Computed values

Zr at the coincidence interface of Ir(111) with β-Si3N4(0001), substituting for Ir 0.3 Å from the interface plane, one solute atom per 1.60 nm², matched at 25:3 surface cells, rotated by 30°, Si3N4 strained by 3.2% and 3.2%
functional: r2SCAN meta-GGA
remark: not checked against measurements; an idealized interface, with no sites tried inside the Si3N4
E_seg relative to a substitutional site in bulk Ir (negative if bound): -1.64 eV

Ru at the Σ9 symmetric tilt grain boundary with [1-10] tilt axis and (221) habit plane in fcc Ir, solute on the Ir site 3.7 Å away from the interface plane, boundary area of 0.89 nm² per solute atom
functional: r2SCAN meta-GGA
remark: this method missed its lab check
E_seg relative to a substitutional site in bulk Ir (negative if bound): -0.06 eV

Ta at the coincidence interface of Ir(111) with bcc Ta(110), one solute per 0.77 nm² of interface, lattice-matched at 6:5 surface cells with a 19.5° twist, mismatch strain of 0.8% and -1.3% taken up by Ta
functional: r2SCAN meta-GGA
remark: not checked against measurements; an idealized interface, with no sites tried inside the Ta
solute segregation energy to the lowest-energy site from a substitutional site in bulk Ir (negative if bound): 0.11 eV